DFT results

Within r²SCAN+rVV10, MoCl5 adsorbed on a full inhibitor layer of aniline (bound by aniline → C6H6N* + H*; 4.5 per nm²) on bare C54-TiSi2(001) (1.57 nm² cell) (remark: not checked against measurements; the adsorbed precursor is ionized, so this holds only at about one per cell; the slab has a lower form) is found to have a molecular adsorption energy (negative if bound) of -0.92 eV. Within ωB97M-V with measured sublimation enthalpies, the reaction Ru(Me-amd)2(CO)2(g) + 2 BH3(g) → Ru(s) + 2 BH2N(C(CH3)(NCH3))(CH3)(g) + 2 CO(g) + H2(g) (Me-amd: N,N'-dimethylacetamidinate) (remark: this method missed its lab check) is found to have a reaction enthalpy at 298 K of -2.43 eV. A C atom (bonded to 2 O and C) of intact adsorbed acetic acid on clean TiN(100) slab (coverage = 0.86/nm2) was studied in r²SCAN on r²SCAN+rVV10 geometries, where its Bader charge of C (ground state) equals 1.60 e, its Bader charge of C (with the core hole, counting its charge) equals 0.32 e and its adsorbate's gain of Bader electrons with the core hole (which overstates the charge transfer) equals 1.11. Within rev-vdW-DF2//r²SCAN+rVV10, SiMeCl3 adsorbed on Si0.5Ge0.5(100)-(2×1), with one H on each dimer atom (coverage 0.82 per nm², intact) (remark: not checked against measurements; one random arrangement of the alloy) is found to have an adsorption energy (negative if bound) of -0.31 eV. The Ta interstitial (Ta_i) in cubic AlP was studied in HSE06 (remark: a lower state may be missing; this method missed its lab check on levels), where its emission width at 300 K (hole capture at charge +1) equals 0.26 eV. Within a collision-limit estimate on r²SCAN-D4//PBE0-D3(BJ), the gas-phase reaction GaEt3 → GaEt2 + Et (remark: not checked against measurements) is found to have a log10 of an upper bound on the high-pressure rate constant in s⁻¹ (200 °C) of -9.3, a log10 of an upper bound on the high-pressure rate constant in s⁻¹ (300 °C) of -4.2 and a log10 of an upper bound on the high-pressure rate constant in s⁻¹ (400 °C) of -0.6. Within ωB97M-V//r²SCAN+rVV10, AlMe3 adsorbed on amorphous Al2O3 with 7.2 OH per nm² (non-dissociative adsorption, θ = 0.90 nm⁻²) (remark: not checked against measurements; one small patch, and a learned potential made the glass; counts from the monomer, though the vapour can be largely dimers; the surface is metastable, as it has a lower form; at best metastable, as a reacted form is lower in r2SCAN+rVV10; a bond of the surface opens) is found to have an adsorption energy (negative if bound) of -1.89 eV. a shorted capacitor of wurtzite Al0.67Sc0.33N (0001) between Pt(111) electrodes (6 cation planes thick, ordered alloy with zigzag chains of the rarer cation, fcc Pt strained to fit the film, abrupt single-domain model, planes counted from the interface that the polarization points away from) was studied in r²SCAN+rVV10 (remark: not checked against measurements), where its density of states at the Fermi level in cation plane 1 equals 0.022 per eV per cation, its density of states at the Fermi level in cation plane 2 equals 0.0026 per eV per cation, its density of states at the Fermi level in cation plane 3 equals 0.00066 per eV per cation, its density of states at the Fermi level in cation plane 4 equals 0.00085 per eV per cation, its density of states at the Fermi level in cation plane 5 equals 0.0096 per eV per cation and its density of states at the Fermi level in cation plane 6 equals 0.017 per eV per cation. The etch step (*Ge)2GeCl2 → the surface without it + GeCl2(g) (GeCl2 leaving; once the site has reacted with 1 HCl) on Ge(111) with one Cl bonded to every outermost Ge atom (surface area of 1.25 nm² per cell) was studied in transition-state theory on HSE06-D3(BJ)//r²SCAN+rVV10 (remark: r2SCAN+rVV10 missed its lab check on barriers; includes the strain of a crowded layer; its electronic state is in doubt; the products lie above the transition state), where its log10 of the rate constant of crossing the barrier in s⁻¹ (25 °C) equals -5.0, its log10 of the rate constant of crossing the barrier in s⁻¹ (250 °C) equals 3.4 and its log10 of the rate constant of crossing the barrier in s⁻¹ (600 °C) equals 7.9. An Al atom (bonded to 3 O) of gaseous triisopropoxoaluminium (Al(OiPr)3) (isolated gas-phase molecule) was studied in PBEsol ΔSCF on r²SCAN+rVV10 geometries (remark: its lab check passed, but lacked some of these elements), where its core-level Al 2p3/2 binding-energy shift (relative to Al bonded to 3 Cl in gaseous AlCl3) equals -2.69 eV. the second transition state in the aqueous cleavage of the In-O bond of In(OH)F(H2O)-OIn(OH)2(H2O) (a cluster model of In2O3) by HF2⁻ (3 further explicit waters, etchant at 1 mol/L, a path on which the metal first binds the new group; at this point: In-O breaks) was studied in B3LYP-D4/C-PCM, where its In-O distance (bond to the leaving group) equals 2.950 Å and its magnitude of the imaginary frequency equals 109 cm-1. a single Ru adatom on the Ru/Ta(110) surface alloy with 25% Ru in the top layer was studied in RPBE (remark: not checked against measurements; the added element's arrangement is assumed), where its hopping diffusion barrier in the easiest direction equals 0.745 eV and its barrier for exchange with a surface atom equals 0.796 eV. the chlorine-on-oxygen substitutional defect in amorphous indium-gallium-zinc oxide (In:Ga:Zn molar ratio of 2:2:1) (charge +1, as a chloride ion, with Cl bonded to Ga at 2.24 Å, Zn at 2.32 Å, Ga at 2.57 Å) was studied in r2SCAN (remark: a learned potential made the glass), where its highest harmonic wavenumber of the defect's atoms, with the host held equals 319 cm-1 and its Bader charge of that Cl equals -0.62 e. An O atom (bonded to 2 Ga and 1 Zn; 3.67 Å from the defect) at interstitial H (charge +1; as a hydroxyl; nearest metals In at 2.6 Å, Zn at 2.6 Å, Ga at 2.7 Å, In at 2.8 Å and Zn at 2.8 Å) in low-density amorphous InGaZnO4 (5.24 g/cm³) was studied in r2SCAN (remark: such values missed their lab check; a learned potential made the glass), where its quadrupole coupling C_Q of ¹⁷O equals -2.57 MHz and its field-gradient asymmetry η equals 0.81. Within r2SCAN, Y on Zr's site next to interstitial H in HfZrO4 in Pc (polar orthorhombic phase, Hf and Zr in alternate (001) planes, charge 0) (remark: such values missed their lab check, which had only other elements) is found to have an initial-state Hf 4f binding-energy shift from the perfect crystal (one atom 2.9 Å from the defect's centre) of 0.03 eV, an initial-state Hf 4f binding-energy shift from the perfect crystal (one atom 3.1 Å from the defect's centre) of 0.10 eV and an initial-state Hf 4f binding-energy shift from the perfect crystal (one atom 3.2 Å from the defect's centre) of -0.03 eV. polar o-HfO2 with 12.5% of the cations replaced by Sc and 3.12% of the O sites left vacant as compensation (zero external stress, one Hf28Sc4O62 SQS supercell, one domain, index 1 for the long axis and 3 for the polar axis, pointing along P relative to fluorite) was studied in r²SCAN+rVV10 (remark: not checked against measurements), where its piezoelectric constant d33 equals -1.5 pm/V, its piezoelectric constant d31 equals -1.1 pm/V, its piezoelectric constant d32 equals -1.6 pm/V, its piezoelectric constant d15 equals -0.9 pm/V, its piezoelectric constant d24 equals 7.4 pm/V and its piezoelectric constant d33,f of a clamped film (along c) equals -2.42 pm/V. Within r²SCAN+rVV10, the reaction O-H* + Hf(NMe2)4 → O-Hf(NMe2)3* + HNMe2 (Hf(NMe2)4 = tetrakis(dimethylamido)hafnium) at a full inhibitor layer of trimethoxy(propyl)silane (bound by Si(nPr)(OMe)3 + H* → SiC5H13O2* + CH4O; 1.6 per nm²) on a-Ta2O5 (4.7 OH/nm²) (A = 1.27 nm² per cell) (remark: one patch of a glass that a learned potential made; other bonds change too; the slab has a lower form) is found to have a reacting H-N distance at the transition state of 1.46 Å, a reacting Hf-O distance at the transition state of 2.16 Å, a reacting O-H distance at the transition state of 1.13 Å and a reacting Hf-N distance at the transition state of 2.22 Å. the aqueous conversion of [Co(C2H6O2)(H2O)4]²⁺ (octahedral, quartet, ligand bound by 2 alcohol OH, protonated at coordinated alcohol O ×2) to [Co(C2H6O2)(H2O)5]²⁺ (octahedral, quartet, ligand bound by 1 alcohol OH, protonated at alcohol O and coordinated alcohol O) (balanced by liquid water; ligand, in any protonation state: ethylene glycol) was studied in PBE0-D3(BJ)/SMD//B3LYP-D4 with no outer waters (remark: not checked against measurements), where its standard Gibbs energy change at 25 °C equals 6.2 kJ/mol. Within PBEsol, the band of the rock of CH3 bonded to N (the highest in wavenumber of 3 such; one mode per cell) at the reacting site after the step SiMe3(NMe2) → SiMe3* + NMe2* on bare monoclinic HfO2(-111) (1.3 nm² cell) (remark: such values missed their lab check in r2SCAN+rVV10; the product may have lower forms) is found to have a harmonic wavenumber of 1156 cm-1. Within r²SCAN with HSE06 band edges, substitutional Se on the O site (Se_O) in cubic Y2O3 (remark: a further charge may be stable; the carriers may be the host's own; a charge may not be stable) is found to have a highest stable charge of 6 e. The O self-interstitial paired with the H interstitial (O_i–H_i) in quartz (SiO2) in P3221 (total spin moment of 0 μB in the +1 charge state and 1 μB in the 0 charge state, with a metastable structure in the 0 charge state) was studied in HSE06 + one-dimensional multiphonon theory (remark: a lower electronic state was found; the carrier changes its orbital on the way; one vibration describes it poorly; such values missed their lab check badly, and real capture can be far faster), where its direct multiphonon capture cross-section at 300 K (hole capture at charge 0) equals 1.6e-17 cm², its direct multiphonon capture cross-section at 150 K (hole capture at charge 0) equals 3.8e-18 cm², its direct multiphonon capture cross-section at 450 K (hole capture at charge 0) equals 3.9e-17 cm², its direct multiphonon capture coefficient at 300 K (hole capture at charge 0) equals 9.1e-11 cm³/s and its activation energy of the capture cross-section near 300 K (hole capture at charge 0) equals 0.06 eV. the gas-phase ion-pair formation e⁻ + MoCl5(NMe3) → MoCl4(NMe3)⁺ + Cl⁻ + e⁻ was studied in B2GP-PLYP-D3(BJ)//ωB97X-D3(BJ) (remark: not checked against measurements), where its thermochemical threshold energy at 0 K equals 6.17 eV. Within r²SCAN+rVV10//rev-vdW-DF2, *MoF2 + *H → *MoF + *HF on MoSi2(10-11) (hexagonal, Si-terminated) (remark: this method puts whole depositions too far uphill) is found to have a reaction energy (each species adsorbed separately) of 0.97 eV. Within ωB97M-V/C-PCM//B3LYP-D4, attack by HF2⁻(aq) on the SiON model cluster Si(NHSiH3)2(OH)-OSiH3 with rupture of the Si–O bond (associative attack at 1 molar etchant, with 3 more water molecules included explicitly) (remark: this method missed its lab check) is found to have a Gibbs energy barrier at 25 °C (largest rise from the reactants or any minimum reached first) of 51.9 kJ/mol and a log10 of the Eyring rate per bond in s⁻¹ (25 °C, 1 mol/L of etchant) of 3.7.